DFT results

crystal  system  method  remark  result
the reaction CH3OH* → CH3* + OH* on Ru(10-15) precovered with 2.2 tmm per nm²  1.35 nm² cell, tmm: trimethylenemethane  harmonic transition-state theory on r²SCAN+rVV10//rev-vdW-DF2  the same calculation in rev-vdW-DF2 missed its lab check on clean surfaces' barriers; the layer has a lower arrangement that the search missed; counts from the reactant's rearranged layer; the search may have missed a lower arrangement of the layer  common logarithm of the reaction probability per surface collision from the gas phase at 300 °C, layer blocking not included -8.4
SiF2N(CH3)2(ads) → SiFN(CH3)2(ads) + F(ads) on clean Si-terminated ZrSi2(021), axes c < a < b  -  optB88-vdW//rev-vdW-DF2  not checked against measurements  energy of reaction with all species adsorbed separately 0.15 eV